Computed values

With PET-MAD-S 1.6 (machine-learned potential), we obtain for Zr3NbV4Ge4 [No. 107] a lowest Γ-point phonon frequency excluding acoustic modes (imaginary reported as negative) of 99.65 cm⁻¹.

Calculations on Zn4SnGeO8 [No. 216] with r²SCAN yield a lowest Γ-point phonon frequency excluding acoustic modes (imaginary reported as negative) of 100.6 cm⁻¹, an average lattice thermal conductivity at 300 K of 7.594 W/(m K) and an isotopically pure lattice thermal conductivity κ_pure at 300 K, averaged over x, y and z of 7.692 W/(m K).

With r²SCAN, we obtain for SrI2 [P-62m] (on the lattice of BaI2) a lowest Γ-point phonon frequency excluding acoustic modes (imaginary reported as negative) of -35.19 cm⁻¹, an orientationally averaged electronic relative permittivity ε_r,∞ of 3.896, a mean long-wavelength refractive index of 1.974 and a birefringence (n_e − n_o) of -0.020. Experimentally, SrI2 (Pbca) has a refractive index of 2.05 (at 435 nm, Eu-doped).

Calculations on In3Ga2P2Sb3 [No. 160] (uniaxial strain ε = +1% along [0001]) with SevenNet-l3i5 (machine-learned potential) yield a lowest Γ-point phonon frequency excluding acoustic modes (imaginary reported as negative) of 26.12 cm⁻¹.

With DFT-LDA, we obtain for HfReSe2Te2 [No. 187] a lowest Γ-point phonon frequency excluding acoustic modes (imaginary reported as negative) of 24.18 cm⁻¹.

Calculations on 2H-chromium disulfide with PET-MAD-S 1.6+D3(BJ) (machine-learned potential) yield a lowest Γ-point phonon frequency excluding acoustic modes (imaginary reported as negative) of 32.41 cm⁻¹.

Calculations on BAl3Sb4 [No. 160] (pressure: 1.5 GPa) with MACE-MPA-0 (machine-learned potential) yield a lowest Γ-point phonon frequency excluding acoustic modes (imaginary reported as negative) of 41.99 cm⁻¹.

With r²SCAN, we obtain for In5AlP4As2 [No. 156] (fixed In5AlP4Sb2 cell) a lowest Γ-point phonon frequency excluding acoustic modes (imaginary reported as negative) of 34.48 cm⁻¹.

With PET-OMat-S (machine-learned potential), we obtain for ScAgS2 [No. 113] a lowest Γ-point phonon frequency excluding acoustic modes (imaginary reported as negative) of 53.64 cm⁻¹, an average lattice thermal conductivity at 300 K of 1.566 W/(m K), a κ_ph(300 K) perpendicular to the c axis of 1.459 W/(m K), a c-axis κ_lat at 300 K of 1.781 W/(m K) and an isotopically pure lattice thermal conductivity κ_pure at 300 K, averaged over x, y and z of 1.570 W/(m K).

With GGA-PBEsol, we obtain for TaNbInC [No. 164] a lowest Γ-point phonon frequency excluding acoustic modes (imaginary reported as negative) of 61.65 cm⁻¹, a phonon-limited basal-plane resistivity at 300 K of 17.09 μΩ cm, a phonon-limited electrical resistivity ρ_c at 300 K of 35.85 μΩ cm, a total EPC strength λ of 0.337 and an electronic mean free path ℓ at 300 K of 7.460 nm.

With GGA-PBEsol, we obtain for sodium yttrium oxide (NaYO2) [No. 141] a lowest Γ-point phonon frequency excluding acoustic modes (imaginary reported as negative) of 82.71 cm⁻¹, an average lattice thermal conductivity at 300 K of 8.531 W/(m K), a κ_ph(300 K) perpendicular to the c axis of 9.463 W/(m K), a c-axis κ_lat at 300 K of 6.669 W/(m K) and an isotopically pure lattice thermal conductivity κ_pure at 300 K, averaged over x, y and z of 8.533 W/(m K).

With r2SCAN+D3(BJ)-ATM, we obtain for strontium stannate (SrSnO3) [No. 74] a lowest Γ-point phonon frequency excluding acoustic modes (imaginary reported as negative) of 73.43 cm⁻¹, an orientationally averaged electronic relative permittivity ε_r,∞ of 3.949 and a mean long-wavelength refractive index of 1.987.

Calculations on SrCuAgGeS3Se [No. 1] (pressure: 8 GPa) with HSE (remark: doubtful: this method may have relaxed the cell to another structure than the given one) yield a lowest Γ-point phonon frequency excluding acoustic modes (imaginary reported as negative) of 22.59 cm⁻¹.

With GGA-PBEsol, we obtain for Na2GeBr2Cl2 [No. 65] (uniaxial ε_[010] = +3%, ε_⊥ = 0) a lowest Γ-point phonon frequency excluding acoustic modes (imaginary reported as negative) of 39.23 cm⁻¹, an orientationally averaged electronic relative permittivity ε_r,∞ of 3.598 and a mean long-wavelength refractive index of 1.897.

Calculations on LaNi5Al2 [No. 139] with r²SCAN yield a lowest Γ-point phonon frequency excluding acoustic modes (imaginary reported as negative) of 77.07 cm⁻¹.

With MACE-MPA-0 (machine-learned potential), we obtain for K2SrMg2S4 [No. 12] a lowest Γ-point phonon frequency excluding acoustic modes (imaginary reported as negative) of 47.71 cm⁻¹.